{"compound": "α-cristobalite SiO₂(101) slab bearing 4.9 single silanols (≡Si-OH) per square nanometer of surface", "system": "band of the bend of OH bonded to Si (mixed with the motion of the slab's own bonds; Si-O stretch of OH bonded to Si; 8 modes per cell), 1.6 nm² per periodic cell", "method": "r2SCAN+rVV10", "band composition (share of the assigned motion) [%]": 57}
{"compound": "the gas-phase reaction GaCl2(OCH2CF3) → GaCl2 + OCH2CF3", "method": "a collision-limit estimate on r2SCAN-D4//PBE0-D3(BJ)", "remark": "not checked against measurements", "log10 of an upper bound on the high-pressure rate constant in s⁻¹ at 200 °C": -18.3, "log10 of an upper bound on the high-pressure rate constant in s⁻¹ at 300 °C": -11.6, "log10 of an upper bound on the high-pressure rate constant in s⁻¹ at 400 °C": -6.9}